Computed values

1. α-cristobalite SiO2(101) with 4.9 single silanols per nm², Ta atom (in Cl3H2NTa; bonded to N and 3 Cl, and to 2 O of the surface) of the adsorbed product of the step O-TaCl4* + NH3 → O-TaCl3(NH2)* + HCl (earlier: TaCl5 binds at O-H and loses Cl as HCl), coverage 0.61 per nm²: r2SCAN on r2SCAN+rVV10 geometries (remark: the product may have lower forms) ground-state partial charge on Ta from Bader analysis 2.69 e, Bader charge of Ta with the core hole (hole charge included) 2.46 e, Bader electrons gained by the adsorbate upon core-hole creation (overestimates the charge transfer) 0.34